compound; symmetry; case; method; remark; result; experimental value
CoAu2CuSn4; P2/m; +1.5% uniaxial strain along [001], other dimensions held; SevenNet-l3i5 (machine-learned potential); -; "E_strained − E_unstrained 1.463 meV atom⁻¹; uniaxial stress σ (positive in tension) 1.495 GPa"; -
PtSi; P63/mmc; -; PBE; -; "DOS within ~0.2 eV of EF 0.372 states/eV per atom; Fermi velocity averaged over the Fermi surface 8.535 10⁵ m/s; total-energy difference E − E_Pnma 93.44 meV atom⁻¹"; -
NiO; -; two-dimensional crystal; PBEsol; -; DOS within ~0.4 eV of EF 0.802 states/eV per atom; -
Cd₂ZnS₂Se; Imm2, no. 44; under uniaxial strain of +3% in the [100] direction; HSE06@PBE; -; calculated minimum direct band gap 2.019 eV; -
ZrTi₃O₈; C222, no. 21; -; r2SCAN; -; "cell parameter a 5.426 Å; unit cell dimension b 9.914 Å; lattice constant c 5.435 Å; crystal density 4.122 g cm⁻³; average nearest-neighbor distance 1.946 Å"; -
Pd₂NCl; P4̄m2, no. 115; -; PBEsol; -; "crystal density 7.316 g cm⁻³; average nearest-neighbor distance 2.112 Å; cell parameter a 3.035 Å; lattice constant c 6.465 Å; average nearest-neighbor distance at the 2-coordinate Pd site 1.996 Å"; -
K2PbGeO4; C2; -; mBJ; -; me* 1.40 m_e; -
Ni2InBi; P4mm; at 4 GPa; PBE; -; "DOS within ~0.2 eV of EF 0.443 states/eV per atom; Fermi velocity averaged over the Fermi surface 4.976 10⁵ m/s"; -
B1 LaAs; -; -; PET-OMat-S (machine-learned potential); without LO-TO splitting; highest phonon wavenumber at q = 0 (without LO–TO splitting) 111 cm-1; -
Ga₅N₄As; R3m, no. 160; -; PET-OMat-S (machine-learned potential); -; "G_Hill 63.20 GPa; modulus of elasticity (Hill average) 162.0 GPa; elastic modulus C11 210.7 GPa; elastic modulus C12 70.32 GPa; elastic modulus C13 76.94 GPa; elastic modulus C33 248.6 GPa"; -
rhombohedral WS₂; -; -; HSEsol; -; calculated band gap Eg 1.51 eV; optical gap = 2.07 eV (3R)
BeCl2; P-3m1; -1.6% uniaxial strain along [1-100]; WC; -; calculated band gap Eg 5.60 eV; -